DFT results

Within GGA-PBEsol, an In dopant on a Mg site (InMg) in tetragonal Pd9TaMg2 (P4/mmm) (1/8 substitution) is found to have an electronic DOS in a window of about ±0.4 eV centered on the Fermi energy of 0.683 states/eV per atom.
The (110) surface of TaCo2Al (Fm-3m) (6.2 Å film) was studied in r²SCAN, where its work function equals 4.6 eV.
Within PET-MAD-S 1.6 (machine-learned potential), triclinic Mo2Na8N4SO3 (P1) is found to have a bulk modulus B of 41 GPa.
Within r²SCAN, a neutral vacant Ni site (VNi) (site 2 of 3) in hexagonal Ni7Ta (P-6m2) (24 atoms/cell) is found to have an average outward movement of the atoms coordinating the defect site of -0.023 Å and a largest displacement of a host atom of 0.104 Å.
Within MS0, a (110) slab of AuBa2Sb (about 12 Å thick, orientation given in the ordered crystal's axes, with arsenic in place of the outermost antimony) is found to have a calculated energy gap of 0.6 eV.
Within GGA-PBEsol, Y6AlTe2 (P-62m) (remark: without LO-TO splitting) is found to have a top zone-centre optical mode of 309 cm^-1.
A neutral S vacancy (site 3 of 3) in HgZn3S3Te (Cm) (32-atom cell) was studied in GGA-PBEsol, where its calculated maximum gap around the Fermi energy equals 0.243 eV and its calculated energy gap between occupied and unoccupied states equals 0.243 eV.
Within PET-OMat-S (machine-learned potential), orthorhombic Cu4Ni3Co (Fmm2) is found to have a heat of formation of 0.1 eV atom⁻¹.
Within GGA-PBEsol, a P dopant on a Te site (PTe) in a sheet of MoSeTe (1/12 substitution) is found to have a net μ_spin per cell of 1 Bohr magnetons and a largest on-site spin moment of 0.225 Bohr magnetons.
A neutral vacant Ni site (VNi) (next to 6 Co, 2 Ni and 4 Ru) in monoclinic Ni2Co3Ru2 (Cm) (28 atoms/cell) was studied in r²SCAN, where its electronic DOS in a window of about ±0.4 eV centered on the Fermi energy equals 0.959 states/eV per atom, its spin polarisation in the vicinity of the Fermi level equals -31.57 %, its net μ_spin per cell equals 39.63 Bohr magnetons and its largest on-site spin moment equals 2.130 Bohr magnetons.
triclinic Al4Mo2Nb3Ti (P1) was studied in PET-OMAD-S (machine-learned potential), where its bulk modulus B equals 148 GPa.
Within GFN1-xTB (tight binding), orthorhombic ordered Si0.125Ge0.875 (Amm2) is found to have a highest Γ-point phonon frequency of the simulation cell of 323.2 cm^-1 and a mixing energy relative to Si and Ge in the I4/mmm structure of -20.85 meV atom⁻¹.
Within TASK, a free-standing 2D crystal of Mo4TiS8Se2 (remark: doubtful) is found to have an EA of 5.6 eV.
Within r²SCAN+rVV10, orthorhombic CoScP (Pnma) is found to have a cell volume per atom of 13 A^3/atom.
Neutral Rh on the La site (RhLa) in cubic Rh3La4 (I-43d) (28-atom cell, La-rich growth conditions) was studied in GGA-PBEsol, where its ΔE_f equals 3.1 eV.
hexagonal La3CSb (P6_3/mmc) was studied in HSE, where its calculated energy gap equals 0.0 eV.
Within DFT-LDA, a (001)-oriented surface of monoclinic Cd3O2Cl2 (P2_1/c) (8.9 Å thick film) is found to have an EA of 4.8 eV.
Within rMS-RPBEl, a neutral Au-on-In antisite in Au3In4 (I-43d) (28-atom cell) (remark: doubtful) is found to have an electronic DOS in a window of about ±0.4 eV centered on the Fermi energy of 0.290 states/eV per atom.
orthorhombic Cu2Te (Cmcm) was studied in r²SCAN+D3(BJ), where its a-axis lattice constant equals 4.073 Å, its b lattice parameter equals 14.22 Å and its c equals 3.955 Å.
Within SOGGA, a neutral Nb-on-In antisite in Nb3In (P4/mmm) (32-atom cell, Nb-rich) (remark: doubtful: it includes the strain energy of another functional's geometry) is found to have a ΔE_f of 0.5 eV.
Within PBEsol+DMFT, rhombohedral TiZr2Hf4N7 (R3m) is found to have a maximum long-time d-shell magnetic moment in the paramagnetic phase of 0.109 Bohr magnetons and a largest instantaneous d-electron local moment of 1.430 Bohr magnetons.
Within HSE, orthorhombic CdZn2Co6Si3 (Cmmm) is found to have an electronic DOS in a window of about ±0.4 eV centered on the Fermi energy of 0.320 states/eV per atom, a G_Hill of 101.1 GPa, a Young's modulus (Voigt–Reuss–Hill average) of 257.4 GPa, a highest Γ-point phonon frequency of the simulation cell of 422.9 cm^-1, a Poisson's ratio (Voigt–Reuss–Hill average) of 0.273 and an isotropic aggregate V_P of 6.246 km s⁻¹.
Within HSE, a (0001)-oriented surface of hexagonal Mg3Ba (P6_3/mmc) (10.7 Å thick film) is found to have a calculated energy gap of 0.0 eV.
A (100)-oriented surface of orthorhombic ordered Mg0.4Zn0.6S (Imm2) (3.9 Å thick film) was studied in HISS, where its IP equals 7.5 eV.
The (010) surface of Na3BrI2 (Immm) (9.4 Å film) was studied in r²SCAN, where its IP equals 6.1 eV.
PdPt3Sn8 (Pm-3m) was studied in GGA-PBEsol, where its G_Hill equals 30.47 GPa, its Young's modulus (Voigt–Reuss–Hill average) equals 83.35 GPa, its highest Γ-point phonon frequency of the simulation cell equals 177.1 cm^-1, its mixing enthalpy with respect to Fm-3m PtSn2 and Fm-3m PdSn2 equals 2.576 meV atom⁻¹, its Poisson's ratio (Voigt–Reuss–Hill average) equals 0.368 and its isotropic aggregate V_P equals 3.796 km s⁻¹.
Within GGA-PBEsol, monoclinic Sc6As3PS2 (C2/m) is found to have an electronic DOS in a window of about ±0.4 eV centered on the Fermi energy of 0.298 states/eV per atom.
A (010) slab of CdPt2Ca2 (t ≈ 9 Å, outermost Pt atoms replaced with Ni) was studied in HSE, where its electronic DOS in a window of about ±0.2 eV centered on the Fermi energy equals 0.288 states/eV per atom.
Neutral As on the Cu site (AsCu) in tetragonal CuCaAs (I4_1md) (30 atoms/cell) was studied in DFT-LDA, where its electronic DOS in a window of about ±0.4 eV centered on the Fermi energy equals 0.258 states/eV per atom.
A (101)-oriented surface of tetragonal GaZn2Ti3 (P4/mmm) (8.1 Å thick film) was studied in r²SCAN, where its surface energy σ equals 2.1 J m⁻².
Within GGA-PBEsol, a (010)-oriented surface of orthorhombic BaTeI (Immm) (16.2 Å thick film) is found to have an IP of 4.7 eV.
A (001)-oriented surface of orthorhombic GaScMg (Pnma) (12.4 Å thick film) was studied in r²SCAN, where its electronic DOS in a window of about ±0.2 eV centered on the Fermi energy equals 0.797 states/eV per atom.